1. dissociation of adsorbed Ru(cyclo[CH2CHCHCHCHCH]) into adsorbed Ru and adsorbed cyclo[CH2CHCHCHCHCH] on Ru(10-15) precovered with 11.8 O per square nanometre, in-plane cell area 1.35 nm²: harmonic transition-state theory on optB88-vdW//rev-vdW-DF2 (remark: the same calculation in rev-vdW-DF2 missed its lab check on clean surfaces' barriers; the layer rearranges into a higher form than its reference, and a lower one may exist; an adsorbed state may be short-lived; the barrier may be too high, as the path starts above the reactants' lowest state; the search may have missed a lower arrangement of the layer; a lower path may have been missed; only an estimate, as no saddle converged) log10 of the backward rate constant in s⁻¹ (300 °C, per site at unit coverages) -0.2
2. SiH3CH3(ads) → SiH2CH3(ads) + H(ads) on RhSi(011) (MnP structure, b < a < c), Si termination, Si precoverage 12.6 nm⁻², in-plane cell area 1.58 nm²: harmonic transition-state theory on RPBE//rev-vdW-DF2 (remark: the search may have missed a lower arrangement of the layer) log10 of the backward rate constant in s⁻¹ (300 °C, per site at unit coverages) 0.4, log10 of the reaction probability per collision from the gas (300 °C) -10.6
3. the reaction SiH3Cl* → SiH2Cl* + H* on Si-terminated TaSi2(10-12) precovered with 7.9 CH3 per nm², 1.53 nm² cell: harmonic transition-state theory on rev-vdW-DF2 (remark: this method missed its lab check on clean surfaces' barriers; the surface itself rearranges; the layer has a lower arrangement that the search missed) log10 of the backward rate constant in s⁻¹ (300 °C, per site at unit coverages) 2.5
4. the reaction Al(iPr-amd)(C2H5)2* → Al(iPr-amd)(C2H5)* + C2H5* on Al-terminated NiAl(100), iPr-amd: N,N'-diisopropylacetamidinate: harmonic transition-state theory on r²SCAN+rVV10//rev-vdW-DF2 (remark: the same calculation in rev-vdW-DF2 missed its lab check on barriers) log10 of the backward rate constant in s⁻¹ (300 °C, per site at unit coverages) -0.1, log10 of the reaction probability per collision from the gas (300 °C) 0.0
5. dissociation of adsorbed H2O2 into 2 adsorbed OH on Mo(110) at a Cl precoverage of 8.9 nm⁻², in-plane cell area 1.12 nm²: harmonic transition-state theory on rev-vdW-DF2 (remark: this method missed its lab check on clean surfaces' barriers; the layer rearranges into a higher form than its reference, and a lower one may exist; the barrier may be too high, as the path starts above the reactants' lowest state; the saddle is mainly another motion than the bond's breaking) log10 of the backward rate constant in s⁻¹ (300 °C, per site at unit coverages) -33.4
6. reaction of adsorbed Mo(NH)F4 with adsorbed H to produce adsorbed Mo(NH)F3 and HF on the Mo/N-terminated (001) surface of β-Mo2N: harmonic transition-state theory on RPBE//rev-vdW-DF2 (remark: a lower minimum than the products' lies just after the saddle; only an estimate, as no saddle converged) log10 of the backward rate constant in s⁻¹ (300 °C, per site at unit coverages) 5.2
7. Si3H8* → SiH3SiH2* + SiH3* step on Si-terminated NbSi2(10-12) already holding 3.9 N(CH3)2* per nm², in-plane cell area 1.53 nm²: harmonic transition-state theory on rev-vdW-DF2 (remark: this method missed its lab check on clean surfaces' barriers; the surface itself rearranges; the layer rearranges into a higher form than its reference, and a lower one may exist; an adsorbed state may be short-lived; only an estimate, as no saddle converged) log10 of the backward rate constant in s⁻¹ (300 °C, per site at unit coverages) -1.8
8. reaction Rh(MeCp)(chd)* → Rh(chd)* + (MeCp)* on Rh(100), chd: 1,3-cyclohexadiene: harmonic transition-state theory on r²SCAN+rVV10//rev-vdW-DF2 (remark: the same calculation in rev-vdW-DF2 missed its lab check on barriers; the path may rise further; only an estimate, as no saddle converged) log10 of the backward rate constant in s⁻¹ (300 °C, per site at unit coverages) -17.2, log10 of the reaction probability per collision from the gas (300 °C) 0.0
9. reaction MoF6* + SiI3* → MoF5* + SiFI3* on Si-terminated hexagonal MoSi2(10-11): harmonic transition-state theory on rev-vdW-DF2 (remark: this method missed its lab check on barriers; the surface itself rearranges; a much lower path may exist; only an estimate, as no saddle converged; further bonds break past the saddle) log10 of the backward rate constant in s⁻¹ (300 °C, per site at unit coverages) -2.1
10. surface step Si3H8* → SiH3SiH2SiH2* + H* on the Ni termination of δ-Ni2Si(100) (cell axes b < a < c) covered beforehand with 2.9 PF3 per nm², in-plane cell area 1.05 nm²: harmonic transition-state theory on rev-vdW-DF2 (remark: this method missed its lab check on clean surfaces' barriers; the layer rearranges into a higher form than its reference, and a lower one may exist; an adsorbate has partly split) log10 of the backward rate constant in s⁻¹ (300 °C, per site at unit coverages) 10.6
11. the reaction CoCl2* + Si* → CoCl* + SiCl* on Si-terminated CoSi2(111) precovered with 16.1 Si per nm², 1.12 nm² cell: harmonic transition-state theory on r²SCAN+rVV10//rev-vdW-DF2 (remark: the same calculation in rev-vdW-DF2 missed its lab check on clean surfaces' barriers; the barrier may be too low, as DFT didn't follow the whole path; DFT didn't follow the whole path) log10 of the backward rate constant in s⁻¹ (300 °C, per site at unit coverages) 8.3
12. dissociation of adsorbed HCHO into adsorbed CH2 and O on the Si/Ti-terminated Ti5Si3(0001) surface: harmonic transition-state theory on rev-vdW-DF2 (remark: this method missed its lab check on barriers; the program warned about an electronic state; an adsorbed atom has sunk below the surface) log10 of the backward rate constant in s⁻¹ (300 °C, per site at unit coverages) -16.5